Calculated properties

At the r²SCAN+rVV10 level, the (110) surface of Ga3AlSb4 (space group P-43m) shows a semilocal electron affinity of 3.94 eV and a semilocal ionisation energy of 4.74 eV.
According to r2SCAN, Tb2SnTe (space group I41/amd) has a volume of 30.1 Å³ per atom.